Calculations on FeMn4VC2 in P-1 (double counting: fixed, bands: pbesol, kelvin: 600) with PBEsol+DMFT at 600 K with a fixed double counting, paramagnetic yield a paramagnetic DMFT band gap of 0.0 eV, a DMFT quasiparticle mass enhancement m*/m_b of 2.36, a coefficient of the T-linear electronic heat capacity per formula unit in DMFT of 56.6 mJ/(mol K²), a max. long-lived local moment m_z (DMFT, PM phase) of 1.54 μB and a maximum instantaneous local moment along a single axis (DMFT) of 2.55 μB.
Calculations on PdCr4 in I4/m (double counting: fixed, bands: pbesol, kelvin: 600) with PBEsol+DMFT at 600 K with a fixed double counting, paramagnetic yield a paramagnetic DMFT band gap of 0.0 eV, a DMFT quasiparticle mass enhancement m*/m_b of 1.95, a coefficient of the T-linear electronic heat capacity per formula unit in DMFT of 44.1 mJ/(mol K²), a max. long-lived local moment m_z (DMFT, PM phase) of 1.02 μB and a maximum instantaneous local moment along a single axis (DMFT) of 2.40 μB.
Calculations on CuMn3Ba2Ge4 in P4/nmm (double counting: fixed, kelvin: 600) with r²SCAN+DMFT at 600 K with a fixed double counting, paramagnetic yield a paramagnetic DMFT band gap of 0.0 eV, a max. long-lived local moment m_z (DMFT, PM phase) of 3.53 μB and a maximum instantaneous local moment along a single axis (DMFT) of 3.69 μB.
Calculations on Ca2HfCrC2N2 in P63/mmc (u: 5.5, j: 0.64, double counting: fixed, bands: r2scan, kelvin: 600) with r²SCAN+DMFT at 600 K with U = 5.5 eV, J = 0.64 eV and a fixed double counting, paramagnetic yield a paramagnetic DMFT band gap of 0.0 eV, a max. long-lived local moment m_z (DMFT, PM phase) of 0.61 μB and a maximum instantaneous local moment along a single axis (DMFT) of 1.94 μB.
With r²SCAN+DMFT at 600 K, paramagnetic, we obtain for Nb4AlO10 in P4_2/mnm (double counting: following, bands: r2scan, kelvin: 600) a paramagnetic DMFT band gap of 0.0 eV, a DMFT quasiparticle mass enhancement m*/m_b of 1.34, a coefficient of the T-linear electronic heat capacity per formula unit in DMFT of 32.0 mJ/(mol K²), a max. long-lived local moment m_z (DMFT, PM phase) of 0.26 μB and a maximum instantaneous local moment along a single axis (DMFT) of 1.38 μB.
With r²SCAN+DMFT at 600 K with a fixed double counting, paramagnetic, we obtain for Nb11CrO12 in I4/mmm (double counting: fixed, bands: r2scan, kelvin: 600) a paramagnetic DMFT band gap of 0.0 eV, a DMFT quasiparticle mass enhancement m*/m_b of 1.48, a coefficient of the T-linear electronic heat capacity per formula unit in DMFT of 34.3 mJ/(mol K²), a max. long-lived local moment m_z (DMFT, PM phase) of 1.81 μB and a maximum instantaneous local moment along a single axis (DMFT) of 2.38 μB.
Calculations on Nb2PbBa5S10 in Fmm2 (double counting: fixed, bands: r2scan, kelvin: 600) with r²SCAN+DMFT at 600 K with a fixed double counting, paramagnetic yield a paramagnetic DMFT band gap of 0.0 eV, a max. long-lived local moment m_z (DMFT, PM phase) of 0.32 μB and a maximum instantaneous local moment along a single axis (DMFT) of 1.67 μB.
With PBEsol+DMFT at 600 K with a fixed double counting, paramagnetic, we obtain for ZnBeMn6Nb4 in P-3m1 (double counting: fixed, bands: pbesol, kelvin: 600) a paramagnetic DMFT band gap of 0.0 eV, a DMFT quasiparticle mass enhancement m*/m_b of 2.22, a coefficient of the T-linear electronic heat capacity per formula unit in DMFT of 93.2 mJ/(mol K²), a max. long-lived local moment m_z (DMFT, PM phase) of 1.09 μB and a maximum instantaneous local moment along a single axis (DMFT) of 2.34 μB.